DFT results

Sc$_2$InAl$_2$N$_5$ (R$\bar{3}$m) by DFT (PBEsol) => theoretical E$_g$ 0.84 eV
rock-salt indium(III) phosphide, -0.5% biaxial strain in the (110) plane by SCAN => theoretical E$_g$ 0.00 eV; vs experiment: unstrained InP (zinc blende, F-43m): band gap = 1.34 eV (300 K)
BaHgGa$_2$Al (I$\bar{4}$m2), on the lattice of BaZnGa2Al by hybrid DFT (HSE06) => theoretical E$_g$ 0.00 eV
TiSnS$_4$ (P$\bar{3}$m1), +2.25% biaxial strain in the (0001) plane, other dimensions held by r2SCAN+rVV10 => theoretical E$_g$ 0.66 eV